Calculated properties

[DD-r2SCANH] monoclinic Al3Ga4InN8 [Cm]: calculated width of the largest electronic gap close to E_F = 3.732 eV, calculated gap between the highest occupied and lowest unoccupied levels = 3.732 eV
[hybrid DFT (HSE06)] rhombohedral SnPbPo2 [R-3m]: calculated minimum direct energy gap = 0.219 eV
[DFT (PBEsol)] monoclinic NiRu4Si5(100) surface [C2/m], 5.9 Å thick film: vacuum work function = 4.8 eV
[DFT (r2SCAN)] hexagonal AuTi4C2As(11-20) surface [P-6m2], 7.7 Å thick film: DOS within ~0.2 eV of E_F = 0.582 states/eV per atom
[PET-MAD-S 1.6 (machine-learned potential)] tetragonal CdPb2SnS4 [P4/mmm] (remark: doubtful: the cell and its end members may not have kept one structure): mixing energy relative to Sn3CdS4 and Pb3CdS4 in the Pm-3m structure = 4.176 meV atom⁻¹
[DFT (r2SCAN)] trigonal Ta3Si5C8 [P3m1], N_C (site 3 of 8), 3.12% N doping: DOS within ~0.4 eV of E_F = 0.277 states/eV per atom
[DFT (r2SCAN)] Hf4Co7Ge6 [Im-3m], Sn substituting for Co (6-fold site), 1 in 14: DOS within ~0.4 eV of E_F = 0.621 states/eV per atom
[HSEsol] orthorhombic CoMnGe(010) surface [Pnma], 7.4 Å thick film: net spin moment = 1.8 μ_B/atom